First-principles data

According to DD-PBE0 on HSE06 geometries, a vacancy of B next to interstitial H in BN in F-43m (charge +1, spin 3/2, about C3v symmetry, nucleus: N with 4 B at 1.57 Å, 2.41 Å from the atom with the most spin, mean of 3 alike) (remark: a state with opposed spins is lower; not HSE06's ground state) has an isotropic part of the nitrogen-14 hyperfine tensor of 2.56 MHz, a ¹⁴N anisotropic hyperfine constant b (A∥ = a + 2b) of 1.32 MHz, a ¹⁴N nuclear quadrupole coupling constant of 0.48 MHz and a net spin within the atom's Voronoi cell of 0.061 electrons. According to PBEsol on HSE06 geometries, the vacancy–Ge complex (V_Al–Ge_Al) in wurtzite AlN (charge 0, spin 1, about C1 symmetry, nucleus: N with 3 Al at 1.87 Å, 3.47 Å from the atom with the most spin) has an isotropic part of the nitrogen-14 hyperfine tensor of 9.36 MHz, a ¹⁴N anisotropic hyperfine constant b (A∥ = a + 2b) of 14.0 MHz, a ¹⁴N nuclear quadrupole coupling constant of 3.93 MHz and a net spin within the atom's Voronoi cell of 0.618 electrons. According to HSE06, Pd on Ga's site in wurtzite GaN in P63mc (charge 0, spin 3/2, about C3v symmetry, nucleus: N with 4 Ga at 1.94 to 1.95 Å, 4.92 Å from the atom with the most spin, mean of 6 alike) has an isotropic part of the nitrogen-14 hyperfine tensor of 1.05 MHz, a ¹⁴N anisotropic hyperfine constant b (A∥ = a + 2b) of 0.32 MHz, a ¹⁴N nuclear quadrupole coupling constant of -0.10 MHz, a quadrupolar asymmetry parameter ηQ of 0.51, a net spin within the atom's Voronoi cell of 0.016 electrons and a s-orbital spin population in the atom's PAW sphere of 0.001 electrons.